First-principles data

Q: What does DFT (PBEsol) give for a Cl atom occupying an O lattice site (site 6 of 9) in rhombohedral alite (Ca3SiO5) (sublattice concentration 1/15)?
A: The substitution energy E_sub is 4.80 eV.

Q: What does DFT-LDA give for an As atom occupying a S lattice site (site 1 of 3) in WNbS3Te (P3m1) (sublattice concentration 1/12) (remark: doubtful: it includes the strain energy of another functional's geometry)?
A: The substitution energy E_sub is 1.94 eV.